First-principles data

AuSnInSe3 (space group Cmcm), Pb_Sn, 1/6 substitution by DFT (LDA) (remark: doubtful: it includes the strain energy of another functional's geometry) → energy of substitution -0.02 eV
NaCl-type InTe, Au_In, 1/16 substitution by vdW-DF3-opt2 → energy of substitution 0.55 eV
ordered LiIn0.5Ga0.5S2 (space group I-4), Sn_In, 1/4 substitution by hybrid DFT (HSE06) (remark: doubtful: it includes the strain energy of another functional's geometry) → energy of substitution 1.83 eV
Hf3Zr2CN4 (space group I4mm), Si_C, 1/5 substitution by DFT (r2SCAN) → energy of substitution 4.22 eV
CuBC4N4 (space group P-43m), Cl_C, 1/16 substitution by SCAN+rVV10 (remark: doubtful: it includes the strain energy of another functional's geometry) → energy of substitution 2.43 eV
Sc3In2GaN6 (space group P-3m1), P_N (next to 3 Ga and 3 In), 1/18 substitution by BEEF-vdW (remark: doubtful: it includes the strain energy of another functional's geometry) → energy of substitution 0.49 eV
CaRu6P4 (space group P-6m2), Se_P (9-fold site), 1/12 substitution by MACE-MPA-0 (machine-learned potential) → energy of substitution 2.51 eV
BaSi4O9 (space group P-6c2), Ge substituting for O (2-fold site), 1 in 18 by DFT (r2SCAN) (remark: doubtful: two programs disagree under PBEsol) → energy of substitution 9.37 eV
Na2TiGeO5 (space group P4/nmm), Sb_Ge, 1/4 substitution by hybrid DFT (HSE06) → energy of substitution 3.33 eV
AlB5N6 (space group C2), In_B (site 2 of 3), 1/20 substitution by SevenNet-0+D3(BJ) (machine-learned potential) → energy of substitution 6.16 eV
Mg4LaZn8 (space group C2/m), Cd_Mg, 1/8 substitution by PET-OMat-S (machine-learned potential) → energy of substitution 0.05 eV
WTi2VC4 (space group R-3m), Fe substituting for W, 1 in 4 by DFT (r2SCAN) → energy of substitution 1.69 eV
Ge5Si2C (space group Pm), As_Ge (site 3 of 5), 1/20 substitution by PET-MAD-S 1.6 (machine-learned potential) → energy of substitution 0.39 eV
ZrPtS3Se (space group P3m1), Sb_S (site 3 of 3), 1/12 substitution by rev-vdW-DF2 → energy of substitution 2.73 eV
A15 Nb3Ir, Bi_Nb, 1/24 substitution by hybrid DFT (HSE06) → energy of substitution 1.96 eV
CuPtF6 (space group P-1), vanadium atom occupying a Pt lattice site, 1/6 substitution by DFT (r2SCAN) (remark: doubtful: the run may have ended in a false, metastable or unconverged electronic or spin state) → energy of substitution -7.57 eV
Ta2PdSe6 (space group C2/m), Hf substituting for Ta, 1 in 6 by revTPSS (remark: doubtful: it includes the strain energy of another functional's geometry) → energy of substitution -0.98 eV
Ti3AlC2 (space group P63/mmc), Mg substituting for Ti (6-fold site), 1 in 24 by BEEF-vdW (remark: doubtful: it includes the strain energy of another functional's geometry) → energy of substitution 3.45 eV
Co2Al2Si (space group P-3m1), In_Al, 1/12 substitution by optB86b-vdW (remark: doubtful: it includes the strain energy of another functional's geometry) → energy of substitution 1.29 eV
RbCl (space group R3m), Se_Cl (site 2 of 2), 1/14 substitution by DFT (PBEsol) → energy of substitution 3.42 eV
PdPtSn (space group P-62m), Bi_Sn (next to 6 Pd and 3 Pt), 1/9 substitution by r²SCAN+SOC (remark: doubtful: it includes the strain energy of another functional's geometry) → energy of substitution 1.22 eV
Heusler MnCo2Si (space group Fm-3m), As_Mn, 1/8 substitution by AM05 (remark: doubtful: it includes the strain energy of another functional's geometry) → energy of substitution 1.06 eV
ordered Sn0.6Ge0.4 (space group Cm), As_Ge (next to 3 Ge and 1 Sn), 1/12 substitution by DFT (PBEsol) → energy of substitution 0.25 eV
BaMg2Ge2 (space group I4/mmm), Sn_Mg, 1/10 substitution by DFT (PBEsol) → energy of substitution 0.44 eV